Computed values

Crystal, Space group, Method, Net moment [μB/atom]
MnCuZn2, No. 225, r2SCAN meta-GGA, 0.94
FrNp2O6, No. 2, r²SCAN+U, 0.22
Cd2MnNpO6, No. 148, r²SCAN+U, 0.60
Rb2NpI2Cl4, C2/m, r²SCAN+rVV10, 0.00
GdPaMn4Si4, P4/mmm, r2SCAN meta-GGA, 0.74
Ac4Tc6O19, I23, r2SCAN meta-GGA, 0.00
La4Ag2S, No. 12, r2SCAN meta-GGA, 0.05
FeNi3Ge, No. 15, r2SCAN meta-GGA, 0.86
Cs2CdVBr6, No. 225, r²SCAN+U+rVV10, 0.00
Rb4PtO4, No. 87, r2SCAN meta-GGA, 0.22
CaLa5In4, No. 123, r2SCAN meta-GGA, 0.00
ZnMnIrO6, No. 163, r²SCAN+U, 0.00
Ta2Fe21B6, No. 225, r2SCAN meta-GGA, 1.62
Sr3BiO6, No. 14, r2SCAN meta-GGA, 0.10
K2NaNpF6, No. 14, r2SCAN meta-GGA, 0.40
C24H28Ni2, No. 2, r²SCAN+rVV10, 0.00
CrRh3Zn2, P4/mmm, r2SCAN meta-GGA, 0.00
CrFeNi, No. 107, r2SCAN meta-GGA, 0.01
Nb2FeRh5, No. 55, r2SCAN meta-GGA, 0.00
SrMnFeC2, No. 119, r2SCAN meta-GGA, 0.21
W2CrMn3, R-3m, r2SCAN meta-GGA, 0.83
AuNpI6, No. 12, r²SCAN+rVV10, 0.26
Y2Co5Si4, No. 69, r2SCAN meta-GGA, 0.00
SrCuZn(PO4)2, No. 2, r2SCAN meta-GGA, 0.00